DFT results

Within DFT-r2SCAN, Sc2O2S (P6_3/mmc, No. 194) is found to have a computed minimum direct energy gap of 3.13 eV. Within r2SCAN+rVV10, a (310)-oriented AgTaO7Se2 surface (Cmcm, No. 63) (top layer OSe (out of O2Se), then 2 O, a half-occupied layer of Ag, Se, 2 O, O (out of O2Se) and Ta2O2) is found to have a computed forbidden gap width at the crystal surface of 2.51 eV. Rh_Hf in HfO2 (Pca2_1, No. 29) was studied in r2SCAN with HSE06 band edges (remark: further charges may be stable), where its spectral width of the emission at T = 300 K (h⁺ capture, initial q = -2) equals 0.69 eV. a (001)-oriented CdMg3Te4 surface (P-4m2, No. 115) (top layer a half-occupied layer of Cd, then Te, from the bulk band edges) was studied in DFT-HSE06, where its CBM depth below vacuum equals 3.24 eV. Cl on S's site in CuScS2 (P3m1) (site 1a at 0 0 0.62, in the growth that favours it most) was studied in r2SCAN with HSE06 band edges, where its charge-state +1 formation energy (EF at the VB maximum) equals -0.19 eV and its charge-state 0 formation energy (EF at the VB maximum) equals 1.67 eV. Within DFT-r2SCAN, a (100)-oriented orthorhombic TiLaO3 surface (top layer 2 O, then La) is found to have a surface energy of 1.22 J/m2. C_As in Ga2CaAs2 (P6_3/mmc, No. 194) (in the growth that favours it most) was studied in r2SCAN with HSE06 band edges, where its charge-state 0 formation energy (EF at the VB maximum) equals 1.39 eV and its charge-state -1 formation energy (EF at the VB maximum) equals 1.39 eV. Dy_Ca in Sn2CdCaSe4 (P2/m, No. 10) (in the growth that favours it most) was studied in r2SCAN+rVV10 with HSE06 band edges, where its E_form (EF at midgap) equals -0.18 eV.